{"compound": "Cr3Rb4Cl10", "space_group": "C2, No. 5", "method": "r2SCAN+U+rVV10", "mass per unit volume [g/cc]": 3.10, "energy relative to the most stable decomposition products [meV/atom]": 6}
{"compound": "FeNaPO5", "space_group": "P1, No. 1", "method": "r2SCAN+U", "mass per unit volume [g/cc]": 3.20, "energy relative to the most stable decomposition products [meV/atom]": 84}